Calculated properties

MgZnO$_{2}$ (Pmc21) with 12.5% of the Zn sites occupied by Ge (2.6×10²¹ cm⁻³) (ordered alloy host, neutral periodic dopants, undoped r2SCAN lattice kept, Wyckoff site symmetry m, no SOC) was studied in LAK on r2SCAN geometries (remark: not checked against measurements), where its calculated intrinsic band gap of the host material equals 2.852 eV.

the reaction Ru(C6H6)(chd)* + O* → Ru(cyclo[CCHCHCHCHCH])(chd)* + OH* on Ru(10-11) (chd: 1,3-cyclohexadiene) was studied in r2SCAN+rVV10//rev-vdW-DF2 (remark: the same calculation in rev-vdW-DF2 missed its lab check), where its activation barrier with respect to the separately adsorbed reactants equals 1.41 eV.